Computed values

| formula | symmetry | method | remark | result |
|---|---|---|---|---|
| PtK<sub>2</sub> | #225 | r²SCAN with spin–orbit coupling | The undoped crystal's own electrons and holes change the coefficient by 10 μV/K or more up to 10¹⁸ per cm³ at 600 K and up to 10²⁰ at 900 K, and the second set's often at heavier doping and lower temperature too. Those values, of which some even have their sign reversed, hang on the gap, and on giving electrons and holes the same relaxation time. HSE06 gives these bands a gap of 1.79 eV; The holes are so heavy that they may hop rather than move in bands, which the calculation assumes | undoped carriers of each sign (900 K) 1.2e+18 per cm³ |
| lithium fluorosilicate | #150 | DFT-r2SCAN | signs depend on the cell's orientation | Pockels coefficient (r11) 0.13 pm/V; Pockels coefficient (r41) -0.01 pm/V |